- InSr₂BaO (space group No. 123), neutral O vacancy (V_O), 30-atom supercell, elemental reference states: r²SCAN defect formation energy 6.51 eV
- half-Heusler BiNiGd, neutral O interstitial (Oᵢ), 24-atom supercell, elemental reference states: SOGGA (remark: doubtful: it includes the strain energy of another functional's geometry) defect formation energy -1.71 eV
- GaTi₆Si (space group No. 187), neutral Ti vacancy (V_Ti) (site 1 of 2), 24-atom supercell, elemental reference states: GGA-PBEsol defect formation energy 1.83 eV
- NbTa₄VC₆ (space group No. 156), neutral Nb vacancy (Vac_Nb), 48-atom supercell, elemental reference states: PET-OMat-S (machine-learned potential) defect formation energy 3.71 eV
- Al₅RhY (space group No. 123), neutral He interstitial (Heᵢ), 56-atom supercell, elemental reference states: vdW-DF3-opt2 (remark: doubtful: it includes the strain energy of another functional's geometry) defect formation energy 1.25 eV
- Ir₂La₅O₁₂ (space group No. 12), neutral La vacancy (V_La) (site 3 of 3), 38-atom supercell, elemental reference states: BLYP (remark: doubtful: it includes the strain energy of another functional's geometry) defect formation energy 10.83 eV
- Y4As3Sb (space group Cmmm), neutral As vacancy (site 1 of 2), 32-atom cell, from the pure elements: r²SCAN defect formation energy 3.97 eV
- Si6CGe5 (space group P1), neutral Ge vacancy (site 3 of 3), 36-atom cell, from the pure elements: r2SCAN+rVV10 defect formation energy 2.58 eV
- HfZrS2Se2 (space group P2/m), neutral Hf vacancy (next to 2 S and 4 Se), 24-atom cell, from the pure elements: MS-PBEl (remark: doubtful: it includes the strain energy of another functional's geometry) defect formation energy 6.64 eV
- CdKCs₂F₆ (space group No. 12), neutral Cd self-interstitial (Cdᵢ), 30-atom supercell, elemental reference states: HSE (remark: doubtful: it includes the strain energy of another functional's geometry) defect formation energy -5.81 eV
- AlCuAgSc (space group No. 216), neutral Ag on the Al site (Ag_Al), 32-atom supercell, elemental reference states: AM05 (remark: doubtful: it includes the strain energy of another functional's geometry) defect formation energy 0.83 eV
- ordered ZnS₀.₅Se₀.₅ (space group No. 1), neutral Zn on the Se site (Zn_Se) (site 2 of 3), 36-atom supercell, elemental reference states: PBEsol+D3 (remark: doubtful: it includes the strain energy of another functional's geometry) defect formation energy 5.26 eV